Calculated properties

When a Ti atom (bonded to 4 O, and to O of the surface) of intact adsorbed Ti(OiPr)4 on amorphous Al2O3 with 7.2 OH per nm² (coverage 0.45 per nm²) is calculated with r2SCAN+rVV10 (remark: one small patch, and a learned potential made the glass; the surface is metastable, as it has a lower form; a bond of the surface opens), the shortest bond length Ti-O is 1.75 Å, the longest bond length Ti-O is 1.99 Å, the bond length Ti-O (to the surface) is 2.28 Å and the height above the adsorbate-free surface's top heavy atom is 0.4 Å.
When a surface Ti atom (bonded to 6 O; 1.5 Å below the adsorbate-free surface's top heavy atom) beside intact adsorbed trisilylamine on hydroxylated anatase TiO₂(001) surface (4.7 terminal OH/nm²) (surface coverage 0.78 nm⁻²) is calculated with r2SCAN+rVV10 (remark: the real surface's full reconstruction is left out), the shortest bond length Ti-O is 1.81 Å and the longest bond length Ti-O is 2.14 Å.
When a Ti atom (bonded to 4 O, and to Rh of the surface) of intact adsorbed Ti(OMe)4 on clean Rh(111) (surface coverage 1.01 nm⁻²) is calculated with r2SCAN+rVV10, the shortest bond length Ti-O is 1.81 Å, the longest bond length Ti-O is 2.01 Å, the bond length Ti-Rh (to the surface) is 2.37 Å and the height above the adsorbate-free surface's top heavy atom is 2.2 Å.